Computed values

[DFT-PBEsol] AlFe8Ti3 (P3m1, #156), Ta-on-Ti substitution (Ta(Ti)) (next to 1 Al, 12 Fe and 3 Ti), 1 in 9: substitution energy = 0.23 eV
[OFR2] Co4Nb4SiGe3 (P-43m, #215) (remark: doubtful): hole mass (harmonic mean over directions) = 0.586 m_e
[DFT-PBEsol] IrFe5 (Cmmm, #65): longitudinal speed of sound in a polycrystal = 5.495 km/s, transverse speed of sound in a polycrystal = 2.942 km/s, elastic Debye temperature = 430.2 K
[r2SCAN+rVV10] L11-ordered CuAu: density of states within about 0.4 eV of the Fermi level = 0.295 states/eV per atom
[DFT-PBEsol] Sn7Ru5 (I4mm, #107): formation energy = -0.12 eV/atom
[r2SCAN+rVV10] Ti5WCo4 (P4/mmm): volume = 13.4 Å³/atom
[DFT (r2SCAN)] AlSnS2 (R-3m), neutral Al-on-Sn antisite, 28-atom cell: mean outward shift of the defect site's first shell of neighbours = -0.465 Å, largest shift of a host atom = 0.474 Å
[SOGGA] RuNiLaGe2 (I-4m2, #119), (100) facet, 6.1 Å film: work function = 3.66 eV
[hybrid DFT (HSE06)] CuMgKS2 (P-1, #2): calculated widest gap near the Fermi level = 3.685 eV, calculated gap between filled and empty levels = 3.685 eV
[BEEF-vdW] Co2Pt (I4/mmm), (110) surface, 9.3 Å film: magnetic moment = 1.31 μB/atom
[vdW-DF2] Cu3Si (Pmmn, #59): density of states within about 0.4 eV of the Fermi level = 0.260 states/eV per atom
[DFT-PBEsol] Al4GaN5 (Immm, #71): hole mass (harmonic mean over directions) = 0.670 m_e
[hybrid DFT (HSE06)] beta-NaFeO2-type InLiS2, (100) facet, 10.3 Å film: electron affinity = 3.82 eV
[GAM] Al2Ca2Se5 (P-3m1, #164): calculated widest gap near the Fermi level = 0.852 eV, calculated gap between filled and empty levels = 0.852 eV
[DFT (LDA)] Sn2Pb3SSe4 (I4/mmm, #139), neutral Pb on the Sn site (Pb(Sn)), 30-atom cell: calculated gap between filled and empty levels = 0.109 eV
[PET-OMat-S (machine-learned potential)] Al3Cu2Co (P3m1, #156): volume = 13.4 Å³/atom
[r2SCAN+D3(BJ)] TaHf3Se8 (P-3m1, #164): lattice constant a = 3.687 Å, lattice constant c = 24.85 Å
[MS-B86bl] Mo4Nb3 (R3m, #160), neutral Nb vacancy (V(Nb)) (site 2 of 3), 28-atom cell: density of states within about 0.4 eV of the Fermi level = 0.690 states/eV per atom
[DFT-PBEsol] Zn2MgO3, film with its surfaces parallel to the (10-10) planes, about 10 Å thick ({211} on the underlying cubic axes): lattice constant a = 3.012 Å, lattice constant b = 7.343 Å, mean distance to the nearest neighbour = 1.974 Å, height between the outermost atoms = 9.328 Å
[DFT (LDA)] Bi2HgSn2 (P-1, #2), (100) facet, 4.4 Å film: surface energy = 0.57 J/m2
[DFT (r2SCAN)] AgScTe2 (R3m, #160): calculated smallest direct gap = 1.239 eV
[hybrid DFT (HSE06)] Nb2O5 (C2/m, #12) (remark: doubtful: a label or description may not fit the structure that was computed): lattice constant b = 6.668 Å, density = 3.573 g/cm³, β of the conventional cell = 129.9 °, mean distance from Nb to its 5 nearest neighbours = 1.921 Å [experiment: Nb2O5 (phase not stated): density = 4.55 g/cm³]
[EV93] TiP2S6 (R3, #146), two-dimensional crystal, 1 layer: electron affinity = 4.60 eV
[DFT-PBEsol] V2Ti5HfN4 (Pm, #6): bulk modulus = 221 GPa
[MS-B86bl] Nb4Ta2CN5 (C2/m, #12), (100) facet, 16.9 Å film (remark: doubtful: it includes the strain energy of another functional's geometry): surface energy = 2.31 J/m2
[hybrid DFT (HSE06)] Nb4ZnAlC2 (P-6m2), neutral Zn-on-C antisite, 32-atom cell: density of states within about 0.4 eV of the Fermi level = 0.355 states/eV per atom
[MACE-MPA-0 (machine-learned potential)] HfZr2SnSe8 (P-3m1), V substituting for Sn, 1 in 4 (remark: doubtful: it includes the strain energy of another functional's geometry): substitution energy = -0.69 eV
[DFT-PBEsol] ZnBe3TeS3 (R3m, #160): bulk modulus = 80 GPa
[PBEsol+D3(BJ)] SrMg2N2 (P4mm), Cu substituting for Mg, 12.5% Cu: net spin moment of the cell = 0.909 μB, largest spin moment on one atom = 0.222 μB
[PBEsol+DMFT] InVSe2 (P-6m2): largest lasting moment of a d shell in the paramagnet = 0.391 μB, largest instantaneous moment of a d shell = 1.907 μB, mass enhancement of the quasiparticles = 1.340
[DFT-PBEsol] MnSbSe2Br (Pnma, #62), (001) facet, 12.7 Å film (remark: not the ground state): ionization potential = 4.28 eV
[hybrid DFT (HSE06)] LaGaOSe2 (Pca21), Zn substituting for Ga, 1 in 8: calculated widest gap near the Fermi level = 2.553 eV, calculated gap between filled and empty levels = 0.000 eV